{"formula": "RhCl(CO)₂* + Al* → Rh(CO)₂* + AlCl* on Rh(100)", "xc": "rev-vdW-DF2", "remark": "this method puts whole depositions too far uphill", "reaction energy (each species adsorbed separately) [eV]": -0.57}